DFT results

Q: What does PBE0-D3(BJ) give for gaseous C2H2?
A: The total dipole moment is 0.00 D, the E(HOMO) is -8.45 eV, the theoretical ΔE_HOMO-LUMO is 8.52 eV, the zero-point correction is 71.4 kJ/mol and the S° at 298 K is 200 J/(mol K).